Simulation summary

When ZrRuN$_2$ (#187) is calculated with DFT (PBE) (remark: doubtful), the Fermi velocity averaged over the Fermi surface is 2.656 10⁵ m/s.
We ran PBE+U on LiV$_3$Fe$_2$O$_8$ (#160) and found that its enthalpy of formation is -2.23 eV/atom.
We ran DFT (PBE) on PtZnGe$_2$ (#164) and found that its mean atomic volume is 18.7 Å^3/atom.
When KLaHfTiO$_6$ (#216) (pressurized to 2 GPa) is calculated with DFT (r2SCAN) (remark: doubtful), the CBM effective mass is 0.66 m₀.
When LuAlO$_3$ (#160) is calculated with hybrid DFT (HSE06), the theoretical direct band gap is 5.602 eV.
When ordered TiCl$_{1.5}$I$_{1.5}$ (#38) is calculated with DFT (r2SCAN), the theoretical bandgap is 0.00 eV.
When CdMn2Te3 (P-3m1) is calculated with DFT (r2SCAN), the density of states within about 0.4 eV of the Fermi energy is 0.081 states/eV per atom and the largest on-site spin moment is 4.355 μB.
We ran DFT (r2SCAN) on a nanosheet of Sn$_2$W$_2$MoS$_{10}$ and found that its vacuum work function is 6.04 eV.
We ran revPBE on HfZrCN (#160) (remark: doubtful: it includes the strain energy of another functional's geometry) and found that its enthalpy of formation is -1.40 eV/atom.
We ran PET-OMAD-S (machine-learned potential) on Sn2SiGe3 (P3m1) (+1.5% biaxial strain in the (0001) plane) and found that its mean atomic volume is 26.6 Å^3/atom.
We ran DFT (PBEsol) on a nanosheet of CrPSe$_4$ (biaxial strain ε$_∥$ = +1.5%) and found that its magnetic moment is 0.50 Bohr magnetons per atom.
When TaTiS$_2$Se$_2$ (#12) is calculated with DFT-LDA, the density of states within about 0.2 eV of the Fermi energy is 0.436 states/eV per atom.